DFT results

MgCN2 [I-42d], (110) surface, 9.5 Å film by HSE (remark: doubtful: the cells may differ in a second way, such as a distortion that only some of them made, so their differences needn't come from the stated change) => ionization potential (IP) 7.1 eV
NaO4I [C2/c], (001) facet, 11.7 Å film by HSE => ionization potential (IP) 9.6 eV
ordered Cd0.2Zn0.8S0.4Se0.6 [R3m], (11-20) facet, 4.0 Å film by HSE => ionization potential (IP) 6.6 eV
LuYO4, (010) film, about 7 Å thick (on the ordered crystal's own axes), with Sc for the outermost Lu by HSE => ionization potential (IP) 5.4 eV
Bi2S3 [R-3c], (0001) surface, 6.2 Å film by HSE12 => ionization potential (IP) 5.5 eV
ordered W0.5Mo0.5S1.5Te0.5 [Pm], 2D form, 1 layer by DFT-LDA (remark: doubtful) => ionization potential (IP) 5.2 eV
LiLa2O3H [Immm], (010) facet, 9.3 Å film by r²SCAN => ionization potential (IP) 3.8 eV
SrRu2O6 [P6_3/mcm], (10-11) facet, 4.1 Å film by mBEEF => ionization potential (IP) 6.0 eV